{"formula": "Mo₃NiB₃", "sg": "#63", "xc": "DFT-PBE", "ρ [g/cm³]": 8.67, "energy relative to the most stable decomposition products [meV per atom]": -2, "cohesion energy [eV/atom]": 6.56, "Fermi-level density of states [per eV per atom]": 0.38}
{"formula": "LiBS2", "sg": "I-42d", "xc": "r2SCAN+rVV10", "ρ [g/cm³]": 2.33, "cohesion energy [eV/atom]": 4.45}
{"formula": "LiBiS₂", "sg": "#227", "xc": "DFT-PBE", "ρ [g/cm³]": 5.32, "cohesion energy [eV/atom]": 3.31}
{"formula": "AuPS₄", "sg": "#132", "xc": "DFT-PBE", "ρ [g/cm³]": 2.35, "energy relative to the most stable decomposition products [meV per atom]": -53, "cohesion energy [eV/atom]": 3.32}
{"formula": "Sr₂As₂O₃Se₂", "sg": "#43", "xc": "DFT-r2SCAN", "ρ [g/cm³]": 4.65, "energy relative to the most stable decomposition products [meV per atom]": 49, "cohesion energy [eV/atom]": 4.35}
{"formula": "LiBe₂CrO₄", "sg": "#156", "xc": "r2SCAN+U", "ρ [g/cm³]": 3.75}
{"formula": "perovskite InCrO₃", "xc": "DFT-r2SCAN", "ρ [g/cm³]": 6.81, "energy relative to the most stable decomposition products [meV per atom]": 44, "cohesion energy [eV/atom]": 4.98}
{"formula": "NbRu3B", "sg": "Pm-3m", "xc": "DFT-PBE", "ρ [g/cm³]": 10.02, "energy relative to the most stable decomposition products [meV per atom]": 88, "cohesion energy [eV/atom]": 6.97, "Fermi-level density of states [per eV per atom]": 0.30}